## LaYAu4, (101) film, about 10 Å thick
HSEsol+SOC results
work function: 4.39 eV

## iron nickel telluride FeNiTe (space group P3̄m1, trigonal), 2D form, 1L nanosheet
HSE06+D3(BJ) results
remark: doubtful
work function: 4.54 eV

## ScHCl (space group R-3m), sheet, 1 layer
r2SCAN+D3(BJ) results
work function: 3.72 eV

## plutonium osmium silicide PuOs₂Si₂ (space group I4/mmm, tetragonal), (100) facet, 4.1 Å slab
PBEsol+SOC results
work function: 4.45 eV

## ordered HfSe₁.₅Te₀.₅ (space group Pm, monoclinic), 2D form, 2L
DFT (PBEsol) results
remark: doubtful
work function: 4.97 eV

## RhInBi (space group F-43m), (110) surface, 16.0 Å film
r2SCAN meta-GGA results
work function: 4.36 eV

## AgBrCl, neutral missing Cl atom (V_Cl) in a sheet, 36-atom supercell
DFT (PBEsol) results
remark: doubtful
work function: 6.35 eV

## Hf2VZn (space group P4/mmm), (110) surface, 11.6 Å film
HSE06 hybrid DFT results
work function: 4.41 eV

## silver fluoride AgF (space group P6₃/mmc, hexagonal), (101̄0) facet, 13.2 Å slab
DFT (PBEsol) results
work function: 5.60 eV

## Y2Pt2Bi (space group P4/mbm), (100) surface, 7.9 Å film
BEEF-vdW results
work function: 3.69 eV

## La₄GeSb(100) (space group P2₁/m, monoclinic), 12.2 Å slab
HSE06 hybrid DFT results
work function: 2.34 eV

## barium lanthanum oxide Ba₂LaO₃ (space group Immm, orthorhombic), (010) facet, 10.6 Å slab
BEEF-vdW results
work function: 2.61 eV

## Nb₅Pd₄Au intermetallic (space group P4/mmm, tetragonal), (110) facet, 5.9 Å slab
HSE06 hybrid DFT results
work function: 4.21 eV

## MgAgBi intermetallic (space group P4/nmm, tetragonal), (001) facet, 6.9 Å slab
HSE06 hybrid DFT results
remark: doubtful
work function: 3.71 eV

## nickel aluminum germanide NiAlGe (space group F4̄3m, cubic), (110) facet, 7.9 Å slab
r2SCAN meta-GGA results
work function: 4.85 eV

## CaRuSn, (100) film, about 9 Å thick (on the ordered crystal's own axes), with Y for the outermost Ca
r2SCAN meta-GGA results
work function: 3.86 eV

## rhodium zinc germanide Rh₂ZnGe (space group P4/mmm, tetragonal), (110) facet, 6.4 Å slab
HSE06 hybrid DFT results
work function: 4.62 eV

## Sc₃SeS₂(100) (space group Immm, orthorhombic), 7.4 Å slab
DFT (PBEsol) results
work function: 3.25 eV

## HfPt2 (space group I4/mmm), (100) surface, 8.6 Å film
r2SCAN meta-GGA results
work function: 4.12 eV

## Ru₂CuAl₃ intermetallic (space group Cmmm, orthorhombic), (010) facet, 18.7 Å slab
r2SCAN meta-GGA results
work function: 4.81 eV

## ZrMoS2Te2 (space group Cm), sheet, 2 layers
r2SCAN+rVV10 results
remark: doubtful
work function: 5.84 eV

## SrCaPtAl (space group R3m), (11-20) surface, 6.5 Å film
HSE06 hybrid DFT results
work function: 2.97 eV

## Al₂Cu intermetallic, (010)-oriented film, roughly 8 Å in thickness, a {110} face of the cubic parent, outermost copper substituted with cobalt
DFT (PBEsol) results
work function: 4.29 eV

## scandium copper zinc silicide Sc₃CuZn₃Si₂ (space group P6̄2m, hexagonal), (101̄0) facet, 22.1 Å slab
DFT (PBEsol) results
work function: 3.47 eV

## VCr₈ intermetallic (space group I4/mmm, tetragonal), (100) facet, 17.0 Å slab
HSE06 hybrid DFT results
remark: doubtful: a missing or small moment may come from starting with too little spin, or none
work function: 4.16 eV

## Sc₅ZrAu₄ intermetallic (space group P4/mmm, tetragonal), (110) facet, 4.7 Å slab
DFT (PBEsol) results
work function: 3.60 eV

## Hf3ZrS2Se6, neutral Se vacancy (site 6 of 6) in a sheet, 36-atom cell
DFT-LDA results
work function: 5.10 eV

## Rh₄Ni intermetallic (space group R3̄m, rhombohedral), (101̄1) facet, 9.2 Å slab
WC results
work function: 4.70 eV

## strontium iridium germanide SrIr₂Ge₂ (space group I4/mmm, tetragonal), (100) facet, 8.4 Å slab
r2SCAN+SOC results
remark: doubtful
work function: 3.99 eV

## Pt₂Cu intermetallic, (0001)-oriented film, roughly 13 Å in thickness, outermost Pt sites occupied by Pd
DFT (PBEsol) results
work function: 5.33 eV

## Pd2Au6Al, (100) film, about 14 Å thick (on the ordered crystal's own axes), with Pt for the outermost Au
HSE06 hybrid DFT results
work function: 5.07 eV

## Sc5Pd4Al, (101) film, about 10 Å thick ({510} on the underlying cubic axes), with Au for the outermost Pd
HSE06 hybrid DFT results
work function: 3.72 eV